r2SCAN+D3(BJ) run on AsClMg₂ (P3m1, No. 156) finished: elastic constant C33 = 99.43 GPa, elastic constant C44 = 6.33 GPa
DFT-LDA run on FeRuV₂ (P4/mmm, No. 123) finished: net magnetic moment μ = 0.28 Bohr magnetons per atom
PET-OMat-S (machine-learned potential) run on NiZn4 (Im-3m) finished: lowest optical phonon frequency at Γ (imaginary shown as negative) = 28.20 cm⁻¹
RPBE run on FeNi₄Pt₂ (R3̄m, No. 166) finished: density of electronic states g(E) within roughly 0.2 eV on either side of the Fermi level = 1.355 states/eV per atom, spin polarisation in the vicinity of the Fermi level = -72.01 %, max. atomic spin moment m_s = 2.898 Bohr magnetons